Simulation summary

## MoSTe, sheet
PBEsol results
remark: doubtful
IP: 5.85 eV

## 2H-MoTe₂ (space group No. 194), two-dimensional crystal, 1 layer
r2SCAN+rVV10 results
IP: 5.08 eV
experiment: MoTe2 (P63/mmc): ionisation energy = 4.9 eV ((0001) face, photoemission)

## Sc2YN3 (space group I4/mmm), (110) surface, 6.9 Å film
PBEsol results
IP: 3.21 eV

## In2Ga3As5 (space group R3m), (11-20) surface, 8.2 Å film
r2SCAN+D3(BJ) results
IP: 5.19 eV

## GaAlN2 (space group P3m1), (11-20) surface, 9.5 Å film
LDA results
IP: 6.10 eV

## 2-MnP₄ (001) (space group No. 2), 9.8 Å film
PBE+U results
remark: doubtful
IP: 5.33 eV

## GeSi3 (space group Pmma), (110) surface, 4.1 Å film, hydrogen-capped
HSE06@PBE results
IP: 6.16 eV

## Ba₂YNbO₆ (110) (space group No. 225), 12.0 Å film
PBE results
IP: 5.24 eV